## Pb4SeSTe2 in I-4
r2SCAN results
ΔH_f: -0.35 eV atom⁻¹

## Al2Ga2S5Se in C2
r2SCAN results
density: 3.943 g cm⁻³
mean nearest-neighbour (NN) spacing: 2.392 Å
a-axis length: 10.71 Å
unit cell dimension b: 6.123 Å
c-axis lattice parameter: 6.679 Å
conventional unit-cell parameter β: 123.7 °

## LaScH2ClI3 in P3m1
rVV10 results
cell volume per atom: 25.4 A^3/atom

## K2MgBr2Cl2 in I4/mmm
DD-RSH-CAM results
calculated direct band gap: 7.676 eV

## Ba4As2S in Fd-3m
PET-OMAD-S (machine-learned potential) results
remark: without LO-TO splitting
highest Γ-point phonon frequency: 167 1/cm

## SiO2 in P6222
G0W0+BSE results
E_b (lowest direct exciton): 1.306 eV
refractive index at 589 nm including excitonic effects: 1.488
measured: refractive index 1.54 (high (β) quartz, at 589 nm, mean index, high-temperature form); SiO2 (α-quartz, P3121): exciton binding energy 0.6 eV (single crystal, approximate, absorption edge minus first exciton peak)

## Na2Ga2GeSn in P-6m2
r2SCAN+SOC results
cell volume per atom: 21.0 A^3/atom

## Sc4Li3Zn in P4/mmm
PBEsol results
cell volume per atom: 19.8 A^3/atom